Computed values

We ran GGA-PBE on LaVO4 (P6_222, hexagonal) and found that its D_calc is 3.87 g/cm3 and its cohesive energy per atom is 6.69 eV per atom.
When BaHfS3 (P63/mmc) is calculated with r²SCAN+rVV10, the D_calc is 5.48 g/cm3, the energy relative to competing phases is 65 meV atom⁻¹ and the cohesive energy per atom is 5.73 eV per atom.
We ran r²SCAN+D4 on Si2H6Cl (P1, triclinic) and found that its D_calc is 1.19 g/cm3 and its energy relative to competing phases is 103 meV atom⁻¹.
When PbFCl-type DyOCl is calculated with GGA-PBE, the D_calc is 6.90 g/cm3 and the energy relative to competing phases is 43 meV atom⁻¹.
When CuTcO4 (I-4, tetragonal) is calculated with r²SCAN, the D_calc is 3.12 g/cm3 and the cohesive energy per atom is 4.84 eV per atom.
When Mn2ZnGa (P4/mmm, tetragonal) is calculated with r²SCAN, the D_calc is 7.24 g/cm3 and the DOS at the Fermi level is 0.46 per eV per atom.
When Cu2MnFeS4 (I-42m, tetragonal) is calculated with r²SCAN, the D_calc is 4.09 g/cm3, the cohesive energy per atom is 4.04 eV per atom and the DOS at the Fermi level is 0.326 per eV per atom.
We ran r²SCAN on LaPtZn2 (Cmcm) (no spin) and found that its D_calc is 9.66 g/cm3, its cohesive energy per atom is 3.91 eV per atom and its DOS at the Fermi level is 0.458 per eV per atom.
We ran r²SCAN+rVV10 on AgNO3 (I-4) and found that its D_calc is 4.55 g/cm3, its energy relative to competing phases is 36 meV atom⁻¹ and its cohesive energy per atom is 3.61 eV per atom. In experiments on AgNO3 (Pbca), the density is 4.352 g/cm³ (292 K).
We ran r²SCAN+rVV10 on FeGaN2 (I-42d, tetragonal) and found that its D_calc is 5.67 g/cm3, its energy relative to competing phases is 57 meV atom⁻¹ and its cohesive energy per atom is 4.78 eV per atom.
When CuMnO3 (Cmmm, orthorhombic) is calculated with r²SCAN, the D_calc is 5.72 g/cm3, the energy relative to competing phases is 23 meV atom⁻¹, the cohesive energy per atom is 4.61 eV per atom and the DOS at the Fermi level is 0.05 per eV per atom.
When Rb2PdCl4 (I4/mmm, tetragonal) is calculated with r²SCAN+rVV10, the D_calc is 3.58 g/cm3, the energy relative to competing phases is 21 meV atom⁻¹, the cohesive energy per atom is 3.27 eV per atom and the DOS at the Fermi level is 0.19 per eV per atom.
When K2URuO6 (Fm-3m, cubic) is calculated with r²SCAN, the D_calc is 6.29 g/cm3, the cohesive energy per atom is 5.38 eV per atom and the DOS at the Fermi level is 0.239 per eV per atom.
We ran r²SCAN+U on HgFeOF2 (I4_122, tetragonal) and found that its D_calc is 7.06 g/cm3 and its energy relative to competing phases is -21 meV atom⁻¹.
When HS2O3Cl3 (P-1, triclinic) is calculated with r²SCAN+D4, the D_calc is 2.25 g/cm3 and the energy relative to competing phases is 217 meV atom⁻¹.
We ran r²SCAN+rVV10 on NaTe (P2_1/c, monoclinic) and found that its D_calc is 4.31 g/cm3, its energy relative to competing phases is 24 meV atom⁻¹ and its cohesive energy per atom is 2.65 eV per atom.
When Na2Ni3O6 (C2/m, monoclinic) is calculated with r²SCAN+rVV10, the D_calc is 4.71 g/cm3, the energy relative to competing phases is -4 meV atom⁻¹ and the cohesive energy per atom is 4.45 eV per atom.
We ran HSE on β-Fe2O(PO4) and found that its D_calc is 4.13 g/cm3. Experimentally, Fe2O(PO4) (Pnma) has a density of 4.18 g/cm³ (single crystal, direct density measurement).
When half-Heusler HfPdSn (F-43m, cubic) is calculated with GGA-PBEsol, the D_calc is 10.81 g/cm3.
When Cs2ReI6 (Fm-3m) is calculated with r²SCAN+rVV10, the D_calc is 5.44 g/cm3, the energy relative to competing phases is -49 meV atom⁻¹ and the cohesive energy per atom is 2.93 eV per atom.
When NiGe(OH)6 (R3, rhombohedral) is calculated with r²SCAN+U+rVV10, the D_calc is 3.83 g/cm3 and the energy relative to competing phases is 4 meV atom⁻¹.
We ran r²SCAN on Cs2KZn3As3 (P6_3/mcm, hexagonal) and found that its D_calc is 4.53 g/cm3, its energy relative to competing phases is 20 meV atom⁻¹ and its cohesive energy per atom is 2.25 eV per atom.
We ran r²SCAN on CeIrSi3 (I4mm, tetragonal) and found that its D_calc is 7.84 g/cm3 and its DOS at the Fermi level is 0.37 per eV per atom.
We ran r²SCAN+U on CrAs2O7 (P2_1/c, monoclinic) and found that its D_calc is 3.91 g/cm3.